Compound, Space group, Method, Result
tetragonal Ti5Zn2In, "I4/mmm, tetragonal", r2SCAN meta-GGA, density of electronic states at ε_F 0.57 per eV per atom
hexagonal CaLa5Ga3, "P6_3/mcm, hexagonal", r2SCAN meta-GGA, absorptive part of the interband relative permittivity at 3 eV 9.7; absorptive part of the interband relative permittivity at 5 eV 5.9
Na2NiPoO6, P-31c, r2SCAN+U, E_hull 23 meV per atom; density ρ 5.53 g cm⁻³; E_form (SOC) -1.136 eV/atom
Sc3AsTe3, P63/m, r2SCAN+rVV10, modulus of the arsenic nuclear quadrupole coupling e²Qq/h 33.7 MHz; max. NQR freq. (As) 16.9 MHz; main component V_zz of the EFG tensor at Te -6.32 ×10²¹ V/m²; quadrupole asymmetry parameter for tellurium 0.84
orthorhombic Cr2Pd6Au, "Fmmm, orthorhombic", r2SCAN meta-GGA, Cr spin moment magnitude (with SOC) 3.28 μB
tetragonal Cs2InI5, "I4mm, tetragonal", r2SCAN+rVV10, electron effective mass in the ab plane 0.39 mₑ; c-axis electron effective mass 0.64 mₑ
trigonal TlGeIO6, "P312, trigonal", r2SCAN shifted to the HSE06 gap, n_o(589 nm) 1.95; refractive index for 589 nm light polarised parallel to the c-axis 1.97
K3MgH5, I4/mcm, r2SCAN meta-GGA, minimum Mg–H interatomic distance 1.84 Å; minimum K–H interatomic distance 2.68 Å